First-principles data

ZrNi2Zn3 in P6/mmm; PET-OMat-S (machine-learned potential); C44 63.38 GPa; ν (Hill average) 0.290; longitudinal wave velocity of the polycrystalline aggregate 5.306 km/s; isotropic aggregate V_S 2.886 km/s; elastic-constant Debye temperature T_D 394.2 K
Mn5Fe2Co7 in P4/mmm; MEAM (force field); C44 105.5 GPa; ν (Hill average) 0.388; longitudinal wave velocity of the polycrystalline aggregate 5.458 km/s; isotropic aggregate V_S 2.339 km/s; elastic-constant Debye temperature T_D 349.1 K
hexagonal Ga4SbP3 in P6_3mc, No. 186; PET-OMat-S (machine-learned potential); C44 34.63 GPa; ν (Hill average) 0.234; Vickers hardness predicted by an empirical model 6.217 GPa; longitudinal wave velocity of the polycrystalline aggregate 5.151 km/s; isotropic aggregate V_S 3.036 km/s; elastic-constant Debye temperature T_D 352.5 K
tetragonal Cr3RuAl4 in P4/mmm, No. 123; PET-OMat-S (machine-learned potential); C44 111.3 GPa; ν (Hill average) 0.224; longitudinal wave velocity of the polycrystalline aggregate 6.615 km/s; isotropic aggregate V_S 3.943 km/s; elastic-constant Debye temperature T_D 540.4 K
rhombohedral Cs2Rb2KCuSb2 in R-3m, No. 166; MACE-MPA-0 (machine-learned potential); C44 3.41 GPa; ν (Hill average) 0.350; longitudinal wave velocity of the polycrystalline aggregate 2.248 km/s; isotropic aggregate V_S 1.080 km/s; elastic-constant Debye temperature T_D 104.3 K
tetragonal Fe2Co3Pt2Ni in I-4m2, No. 119; PET-OMat-S (machine-learned potential); C44 124.4 GPa; ν (Hill average) 0.263; longitudinal wave velocity of the polycrystalline aggregate 4.646 km/s; isotropic aggregate V_S 2.636 km/s; elastic-constant Debye temperature T_D 377.1 K
trigonal Ti3TaTl2C2 in P3m1, No. 156; PET-MAD-S 1.6 (machine-learned potential); C44 63.33 GPa; ν (Hill average) 0.252; longitudinal wave velocity of the polycrystalline aggregate 4.650 km/s; isotropic aggregate V_S 2.677 km/s; elastic-constant Debye temperature T_D 355.6 K
Pd3Te8 in R-3; MACE-MPA-0 (machine-learned potential); C44 25.58 GPa; ν (Hill average) 0.238; longitudinal wave velocity of the polycrystalline aggregate 2.726 km/s; isotropic aggregate V_S 1.599 km/s; elastic-constant Debye temperature T_D 176.7 K
cubic CdY in Pm-3m, No. 221; optB88-vdW; C44 41.64 GPa; ν (Hill average) 0.307; longitudinal wave velocity of the polycrystalline aggregate 3.892 km/s; isotropic aggregate V_S 2.054 km/s; elastic-constant Debye temperature T_D 230.3 K
Al4NP2As in P3m1; MACE-MPA-0 (machine-learned potential); C44 35.45 GPa; ν (Hill average) 0.328; Vickers hardness predicted by an empirical model 5.486 GPa; longitudinal wave velocity of the polycrystalline aggregate 7.040 km/s; isotropic aggregate V_S 3.558 km/s; elastic-constant Debye temperature T_D 447.3 K
tetragonal Li2Bi2O2SSe in P4mm, No. 99; SevenNet-l3i5+D3(BJ) (machine-learned potential); C44 25.31 GPa; ν (Hill average) 0.319; longitudinal wave velocity of the polycrystalline aggregate 3.993 km/s; isotropic aggregate V_S 2.059 km/s; elastic-constant Debye temperature T_D 268.1 K
tetragonal Mn3Fe7Ni2Pd2 in P4mm, No. 99; SevenNet-l3i5 (machine-learned potential); C44 100.2 GPa; ν (Hill average) 0.341; longitudinal wave velocity of the polycrystalline aggregate 5.444 km/s; isotropic aggregate V_S 2.675 km/s; elastic-constant Debye temperature T_D 393.8 K
PdNi2In in P4/mmm; PET-OMat-S (machine-learned potential); C44 79.69 GPa; ν (Hill average) 0.343; longitudinal wave velocity of the polycrystalline aggregate 4.706 km/s; isotropic aggregate V_S 2.302 km/s; elastic-constant Debye temperature T_D 317.9 K
trigonal SrHg2P2 in P-3m1, No. 164; PET-MAD-S 1.6 (machine-learned potential); C44 15.38 GPa; ν (Hill average) 0.299; longitudinal wave velocity of the polycrystalline aggregate 3.406 km/s; isotropic aggregate V_S 1.823 km/s; elastic-constant Debye temperature T_D 209.3 K
hexagonal CaPdP in P6_3/mmc, No. 194, in the SrPdP lattice; MACE-MPA-0 (machine-learned potential); C44 14.77 GPa; ν (Hill average) 0.318; longitudinal wave velocity of the polycrystalline aggregate 4.147 km/s; isotropic aggregate V_S 2.141 km/s; elastic-constant Debye temperature T_D 254.0 K
hexagonal LiBa2CuAs2 in P-6m2, No. 187; PET-OMat-S (machine-learned potential); C44 29.02 GPa; ν (Hill average) 0.226; longitudinal wave velocity of the polycrystalline aggregate 4.005 km/s; isotropic aggregate V_S 2.384 km/s; elastic-constant Debye temperature T_D 263.4 K
trigonal SnGeSi10 in P3m1, No. 156; r2SCAN; C44 55.21 GPa; ν (Hill average) 0.225; Vickers hardness predicted by an empirical model 8.864 GPa; longitudinal wave velocity of the polycrystalline aggregate 7.361 km/s; isotropic aggregate V_S 4.383 km/s; elastic-constant Debye temperature T_D 520.5 K
trigonal Ta2TiGe3C6 in P3m1, No. 156; PET-MAD-S 1.6 (machine-learned potential); C44 69.34 GPa; ν (Hill average) 0.277; longitudinal wave velocity of the polycrystalline aggregate 6.368 km/s; isotropic aggregate V_S 3.534 km/s; elastic-constant Debye temperature T_D 499.1 K
tetragonal PtCd3 in I4/mmm, No. 139; PET-OMat-S (machine-learned potential); C44 33.35 GPa; ν (Hill average) 0.383
Ag3VTe4 in P-43m; PBEsol; C44 6.68 GPa; ν (Hill average) 0.324; longitudinal wave velocity of the polycrystalline aggregate 2.356 km/s; isotropic aggregate V_S 1.204 km/s; elastic-constant Debye temperature T_D 128.0 K
tetragonal Nb4In3 in I4/mmm, No. 139; PET-OMat-S (machine-learned potential); C44 51.22 GPa; ν (Hill average) 0.328; longitudinal wave velocity of the polycrystalline aggregate 4.457 km/s; isotropic aggregate V_S 2.254 km/s; elastic-constant Debye temperature T_D 276.2 K
tetragonal Sr2Y2O5 in P4/mmm, No. 123; CHGNet 0.3.0 (machine-learned potential); C44 25.11 GPa; ν (Hill average) 0.337; longitudinal wave velocity of the polycrystalline aggregate 5.706 km/s; isotropic aggregate V_S 2.832 km/s; elastic-constant Debye temperature T_D 365.0 K
hexagonal SrAuP in P6_3/mmc, No. 194; vdW-DF3-opt2; C44 33.77 GPa; ν (Hill average) 0.253; longitudinal wave velocity of the polycrystalline aggregate 4.033 km/s; isotropic aggregate V_S 2.321 km/s; elastic-constant Debye temperature T_D 270.2 K
cubic Be3HgTe4 in P-43m, No. 215; PBEsol; C44 35.15 GPa; ν (Hill average) 0.281; longitudinal wave velocity of the polycrystalline aggregate 3.889 km/s; isotropic aggregate V_S 2.147 km/s; elastic-constant Debye temperature T_D 243.9 K